{"formula": "ZrNbCu2Si4", "sg": "P4mm", "case": "neutral Cu-on-Si antisite (next to 4 Cu and 4 Zr), 32-atom cell", "xc": "r2SCAN", "density of states within about 0.4 eV of the Fermi level [states/eV per atom]": 0.326}
{"formula": "Ga2 N1 Ti6", "sg": "P4/mmm, tetragonal", "case": "Hg atom occupying a Ga lattice site, sublattice concentration 1/8", "xc": "SOGGA", "density of states within about 0.4 eV of the Fermi level [states/eV per atom]": 1.039}
{"formula": "Al1 Cu3 In2 Y3", "sg": "Amm2, orthorhombic", "xc": "PBEsol", "density of states within about 0.4 eV of the Fermi level [states/eV per atom]": 0.517}
{"formula": "Ag1 Ir1 Mo5 Ti1", "sg": "Pmm2, orthorhombic", "case": "Mg atom occupying an Ag lattice site, sublattice concentration 1/4", "xc": "r2SCAN", "density of states within about 0.4 eV of the Fermi level [states/eV per atom]": 0.927}
{"formula": "Au1 Ir2 La3 Mg3", "sg": "P31m, trigonal", "case": "neutral antisite Mg on the Ir sublattice, simulation box of 27 atoms", "xc": "HSE06", "density of states within about 0.4 eV of the Fermi level [states/eV per atom]": 0.584}
{"formula": "MgSc2Au4Al", "sg": "R-3m", "case": "neutral Sc vacancy, 32-atom cell", "xc": "HSE03", "density of states within about 0.4 eV of the Fermi level [states/eV per atom]": 0.394}
{"formula": "Ba3 Nb2 O9 Ti1", "sg": "P-3m1, trigonal", "xc": "WC", "density of states within about 0.4 eV of the Fermi level [states/eV per atom]": 0.243}
{"formula": "Ru6 Ti5 W1", "sg": "Immm, orthorhombic", "xc": "HSE06", "density of states within about 0.4 eV of the Fermi level [states/eV per atom]": 0.389}
{"formula": "C5 Ti2 V1 Zr2", "sg": "R-3m, rhombohedral", "case": "neutral Ti monovacancy, simulation box of 40 atoms", "xc": "PBEsol", "density of states within about 0.4 eV of the Fermi level [states/eV per atom]": 0.299}
{"formula": "B1 Co4 La1", "sg": "P6/mmm, hexagonal", "xc": "PBEsol", "density of states within about 0.4 eV of the Fermi level [states/eV per atom]": 1.145, "spin polarisation near the Fermi level [%]": -53.91, "largest spin moment on one atom [μB]": 1.618}
{"formula": "Hf2TiNi4Si4", "sg": "Immm", "xc": "vdW-DF3-opt1", "density of states within about 0.4 eV of the Fermi level [states/eV per atom]": 0.428}
{"formula": "Ba1 Rh2 Zn2", "sg": "I4/mmm, tetragonal", "case": "Cs atom occupying a Ba lattice site, sublattice concentration 1/5", "xc": "PBEsol", "density of states within about 0.4 eV of the Fermi level [states/eV per atom]": 0.596}
{"formula": "Ni2CuAl5", "sg": "R3m", "xc": "HISS", "density of states within about 0.4 eV of the Fermi level [states/eV per atom]": 0.281}
{"formula": "CrPd5P", "sg": "P4/mmm", "case": "neutral P vacancy, 28-atom cell", "xc": "r2SCAN+rVV10", "density of states within about 0.4 eV of the Fermi level [states/eV per atom]": 0.745, "spin polarisation near the Fermi level [%]": 45.62, "net spin moment of the cell [μB]": 13.1, "largest spin moment on one atom [μB]": 3.446}
{"formula": "N1 Ti4", "sg": "Cmmm, orthorhombic", "xc": "r2SCAN-L", "density of states within about 0.4 eV of the Fermi level [states/eV per atom]": 0.843}
{"formula": "Ni1 Si1 Zr1", "sg": "Imm2, orthorhombic", "xc": "rev-vdW-DF2", "density of states within about 0.4 eV of the Fermi level [states/eV per atom]": 0.589}
{"formula": "Fe1 Ga3 Pt2 U3", "sg": "P-6, hexagonal", "xc": "SOGGA", "remark": "doubtful", "density of states within about 0.4 eV of the Fermi level [states/eV per atom]": 1.513, "spin polarisation near the Fermi level [%]": 53.46, "largest spin moment on one atom [μB]": 1.528}
{"formula": "Nb1 S3 Se2 Te1 W2", "sg": "Cm, monoclinic", "xc": "HSE06+D3(BJ)", "density of states within about 0.4 eV of the Fermi level [states/eV per atom]": 0.233}
{"formula": "Ti3O4", "sg": "I4/mmm", "case": "S substituting for O (4-fold site), 1 in 20", "xc": "PBEsol", "density of states within about 0.4 eV of the Fermi level [states/eV per atom]": 0.400}
{"formula": "Al2 Cu1 Pt1 Ti2", "sg": "P-6m2, hexagonal", "case": "Mn atom occupying a Ti lattice site, sublattice concentration 1/16", "xc": "r2SCAN", "remark": "doubtful: the cells may be in different spin or electronic states, so their differences needn't come from the stated change", "density of states within about 0.4 eV of the Fermi level [states/eV per atom]": 0.590, "spin polarisation near the Fermi level [%]": -4.83, "net spin moment of the cell [μB]": 3}
{"formula": "LaSi (lanthanum monosilicide)", "sg": "Cmcm, orthorhombic", "xc": "HISS+SOC", "density of states within about 0.4 eV of the Fermi level [states/eV per atom]": 0.547}
{"formula": "Ni1 Rh4", "sg": "I4/m, tetragonal", "case": "neutral Rh monovacancy, simulation box of 30 atoms", "xc": "r2SCAN", "density of states within about 0.4 eV of the Fermi level [states/eV per atom]": 1.494}
{"formula": "C1 N4 Nb1 W4", "sg": "P3m1, trigonal", "case": "B atom occupying a N lattice site (site 2 of 4), sublattice concentration 1/16", "xc": "LDA", "density of states within about 0.4 eV of the Fermi level [states/eV per atom]": 0.364}
{"formula": "BaSr2Mg", "sg": "C2/m", "case": "Cd substituting for Mg, 1 in 8", "xc": "PBEsol", "density of states within about 0.4 eV of the Fermi level [states/eV per atom]": 1.160}